SCAN+rVV10 predicts that Zn₂SiO₄-V in Imma (remark: doubtful: it includes the strain energy of another functional's geometry) has a heat of formation of -2.3 eV atom⁻¹. Measurements on Zn2SiO4 (R-3) find a formation enthalpy of -1643.1 kJ/mol (298 K).
hybrid DFT (HSE06) gives Pb4SnS5 in C2/m a heat of formation of -0.5 eV atom⁻¹.
hybrid DFT (HSE06) gives chalcopyrite CdGeP2 in I-42d a heat of formation of -0.2 eV atom⁻¹. In experiments on CdGeP2 (I-42d), the formation enthalpy is -97.2 kJ/mol.
DFT (PBEsol) predicts that HfTaNb in I4mm has a heat of formation of 0.1 eV atom⁻¹.
DFT (PBEsol) predicts that Ti₅WRu₆ in Immm has a heat of formation of -0.6 eV atom⁻¹.
hybrid DFT (HSE06) predicts that Ta₄RhCo in P4/mcc (remark: doubtful: it includes the strain energy of another functional's geometry) has a heat of formation of -0.2 eV atom⁻¹.
DFT (r2SCAN) gives Ti₂TaCo₃ in Imma a heat of formation of -0.2 eV atom⁻¹.
hybrid DFT (HSE06) gives Y3Ni2Zn in P4/mmm (remark: doubtful: it includes the strain energy of another functional's geometry) a heat of formation of -0.4 eV atom⁻¹.